{"compound": "tetragonal SnK2Cl6", "method": "r2SCAN+rVV10", "Cl 3p-band center vs. VBM (occupied states) [eV]": -1.23}
{"compound": "Sr2CdUS5", "space_group": "Cmc21", "method": "r2SCAN+rVV10", "S 3p-band center vs. VBM (occupied states) [eV]": -3.06}
{"compound": "AlCuIBr3", "space_group": "No. 1", "method": "r2SCAN+rVV10", "Br 4p-band center vs. VBM (occupied states) [eV]": -3.38}
{"compound": "RbBiHg2Br8", "space_group": "P-1", "method": "r2SCAN+rVV10", "Hg 5d-band center vs. VBM (occupied states) [eV]": -5.79, "4p orbital population per Br atom (occupied states)": 5.5, "Br 4p-band center vs. VBM (occupied states) [eV]": -1.55}